Calculated properties

crystal, symmetry, theory, result
Ag2MgPb, "P6_3/mmc, No. 194", r2SCAN, theoretical density 8.285 g/cc; mean nearest-neighbour distance 2.830 Å; length of lattice vector a 4.914 Å; c lattice constant 8.573 Å; average distance from the Ag site to its 11 nearest neighbors 3.117 Å
CdIn2HfO4, "P-3m1, No. 164", PBE+D3(BJ), theoretical density 6.861 g/cc; mean nearest-neighbour distance 2.093 Å; length of lattice vector a 3.280 Å; c lattice constant 15.18 Å; average distance from the Hf site to its 6 nearest neighbors 2.119 Å